Calculated properties

wurtzite GaN with Gd on 8.33% of the cation sites, (0001) film at 0% biaxial strain, one quasi-random Ga44Gd4N48 cell
functional: DFT (LDA)
remark: not checked against measurements
vL along c at constant D: 7.30 km s⁻¹

wurtzite Al0.67Sc0.33N doped with 8.33% Gd on the cation sites, zero stress, one Al28Sc16Gd4N48 special quasirandom structure (SQS)
functional: DFT-r2SCAN
vL along c at constant D: 7.95 km s⁻¹

wurtzite BeO doped with 8.33% Mg on the cation sites, zero stress, one Be44Mg4O48 special quasirandom structure (SQS)
functional: DFT-HSE06
remark: not checked against measurements
vL along c at constant D: 11.79 km s⁻¹

wurtzite Al0.67Sc0.33N with Y on 8.33% of the cation sites, (0001) film at +3% biaxial strain, one quasi-random Al28Sc16Y4N48 cell
functional: DFT-PBEsol
remark: not checked against measurements
vL along c at constant D: 7.62 km s⁻¹

wurtzite Al0.75Sc0.25N with Zn on 2.08% of the cation sites and Zr on 2.08% of the cation sites, stress-free, one quasi-random Al34Sc12ZrZnN48 cell
functional: r2SCAN+rVV10
vL along c at constant D: 9.14 km s⁻¹

Mg-Ti co-doped wurtzite Al0.67Sc0.33N with 8.33% Mg and 8.33% Ti on the cation sites, zero stress, one Al24Sc16Ti4Mg4N48 special quasirandom structure (SQS)
functional: DFT-HSE06
vL along c at constant D: 8.10 km s⁻¹

wurtzite-type AlN with indium on 16.7% of the cation sites, segregated to every second (0001) plane, Al40In8N48 supercell, cell shape and volume relaxed to zero stress
functional: DFT (LDA)
vL along c at constant D: 9.52 km s⁻¹

Li-substituted wurtzite Zn0.67Mg0.33O, 8.33% on cation sites, with 4.17% of O sites vacant to compensate, zero stress, one Zn28Mg16Li4O46 special quasirandom structure (SQS)
functional: DFT (LDA)
remark: not checked against measurements
vL along c at constant D: 6.62 km s⁻¹

wurtzite Al0.75Sc0.25N with La on 16.7% of the cation sites, (0001) film at +1% biaxial strain, one quasi-random Al28Sc12La8N48 cell
functional: r2SCAN+rVV10
remark: not checked against measurements
vL along c at constant D: 7.53 km s⁻¹

wurtzite AlN with Zn on 25% of the cation sites and Zr on 25% of the cation sites, stress-free, one quasi-random Al24Zn12Zr12N48 cell
functional: DFT-r2SCAN
vL along c at constant D: 7.33 km s⁻¹

Ge-doped wurtzite GaN with Ge on 12.5% of cation sites and charge-compensating vacancies on 4.17% of cation sites, zero stress, one Ga40Ge6N48 special quasirandom structure (SQS)
functional: DFT-PBEsol
remark: not checked against measurements
vL along c at constant D: 7.71 km s⁻¹

Be-Si co-doped wurtzite AlN with 8.33% Be and 8.33% Si on the cation sites, zero stress, one Al40Be4Si4N48 special quasirandom structure (SQS)
functional: r2SCAN+rVV10
vL along c at constant D: 11.08 km s⁻¹

wurtzite ZnO with In on 4.17% of the cation sites and compensating vacancies on 2.08% of the cation sites, stress-free, one quasi-random Zn45In2O48 cell
functional: DFT-HSE06
remark: not checked against measurements
vL along c at constant D: 5.99 km s⁻¹

wurtzite GaN doped with 33.3% Y on the cation sites, film orientation (0001), +3% biaxial strain, Ga32Y16N48 simulation cell, one quasi-random structure
functional: DFT (LDA)
remark: not checked against measurements
vL along c at constant D: 6.43 km s⁻¹

wurtzite GaN with Nd on 4.17% of the cation sites, stress-free, one quasi-random Ga46Nd2N48 cell
functional: r2SCAN+rVV10
remark: not checked against measurements
vL along c at constant D: 7.78 km s⁻¹

Zn-Ge co-doped wurtzite GaN with 8.33% Zn and 8.33% Ge on the cation sites, zero stress, one Ga40Zn4Ge4N48 special quasirandom structure (SQS)
functional: DFT (LDA)
remark: not checked against measurements
vL along c at constant D: 7.99 km s⁻¹